Computed values

Task: estimate the DD-PBE0 on HSE06 geometries result for P on Si's site next to Ti on Si's site in beta-Si3N4 (P63/m) (charge -2, spin 1/2, about C1 symmetry, nucleus: Si with 4 N at 1.67 to 1.77 Å, 2.96 Å from the atom with the most spin) (remark: the isotropic part lacks core polarization).
Answer: isotropic hyperfine constant a(²⁹Si) -21.4 MHz and ²⁹Si dipolar hyperfine coupling T (A∥ = a_iso + 2T) -0.89 MHz

Q: What does DD-PBE0 on HSE06 geometries give for the S–Pt complex (S_Si–Pt_Si) in silicon (charge +1, spin 1/2, about C1 symmetry, nucleus: Si with 4 Si at 2.35 to 2.36 Å, 5.94 Å from the atom with the most spin) (remark: the isotropic part lacks core polarization)?
A: The isotropic hyperfine constant a(²⁹Si) is -26.3 MHz and the ²⁹Si dipolar hyperfine coupling T (A∥ = a_iso + 2T) is -4.37 MHz.

Q: What does PBEsol on HSE06 geometries give for Cl on C's site next to vanadium (V, which isn't a vacancy) on Si's site in 4H-SiC (P63mc) (4H polytype, charge +1, spin 3/2, on the quasi-cubic site of C and the quasi-cubic site of Si, about Cs symmetry, nucleus: Si with 4 C at 1.88 to 1.90 Å, 5.62 Å from the atom with the most spin) (remark: the isotropic part lacks core polarization)?
A: The isotropic hyperfine constant a(²⁹Si) is -31.4 MHz and the ²⁹Si dipolar hyperfine coupling T (A∥ = a_iso + 2T) is -0.48 MHz.

Task: estimate the PBEsol on HSE06 geometries result for the Li–Si complex (Li_i–Si_Hf) in monoclinic hafnium dioxide (No. 14) (charge 0, spin 1/2, about C1 symmetry, nucleus: Si with 3 O at 1.64 to 1.67 Å and 1 Li at 2.36 Å, part of the defect and with the most spin) (remark: this charge is never the stable one; the isotropic part lacks core polarization).
Answer: isotropic hyperfine constant a(²⁹Si) -1230 MHz and ²⁹Si dipolar hyperfine coupling T (A∥ = a_iso + 2T) -56.1 MHz

Q: What does PBEsol on HSE06 geometries give for the vacancy–vacancy complex (V_O–V_O) in zircon (ZrSiO4) (charge +1, spin 1/2, about C2v symmetry, nucleus: Si with 2 O at 1.65 Å, with the most spin) (remark: the isotropic part lacks core polarization)?
A: The isotropic hyperfine constant a(²⁹Si) is 44.2 MHz and the ²⁹Si dipolar hyperfine coupling T (A∥ = a_iso + 2T) is -29.4 MHz.

Task: estimate the PBEsol on HSE06 geometries result for an Ag atom occupying a Si lattice site (Ag_Si) in zinc-blende SiGe (an ordered alloy, charge -1, spin 1, about C3v symmetry, nucleus: Si with 4 Ge at 2.40 Å, 7.84 Å from the atom with the most spin, mean of 6 alike) (remark: the ground state is unsure; the isotropic part lacks core polarization).
Answer: isotropic hyperfine constant a(²⁹Si) -6.12 MHz and ²⁹Si dipolar hyperfine coupling T (A∥ = a_iso + 2T) -1.25 MHz

Q: What does PBEsol on HSE06 geometries give for the vacancy–Si complex (V_O–Si_La) in hexagonal lanthanum(III) oxide (No. 164) (charge +2, spin 1/2, on the O site with 6 La at a mean 2.73 Å, about Cs symmetry, nucleus: Si with 4 O at 1.65 to 1.68 Å, part of the defect, 6.0 Å from the atom with the most spin) (remark: the isotropic part lacks core polarization)?
A: The isotropic hyperfine constant a(²⁹Si) is 0.96 MHz and the ²⁹Si dipolar hyperfine coupling T (A∥ = a_iso + 2T) is -0.20 MHz.

Q: What does PBEsol on HSE06 geometries give for Al on Si's site next to Zr on Si's site in α-quartz SiO2 (P3221) (charge 0, spin 1/2, about C1 symmetry, nucleus: Si with 4 O at 1.60 to 1.62 Å, 4.78 Å from the atom with the most spin) (remark: HSE06, which gave the structure, may spread the hole too far; the isotropic part lacks core polarization)?
A: The isotropic hyperfine constant a(²⁹Si) is 1.13 MHz and the ²⁹Si dipolar hyperfine coupling T (A∥ = a_iso + 2T) is -0.12 MHz.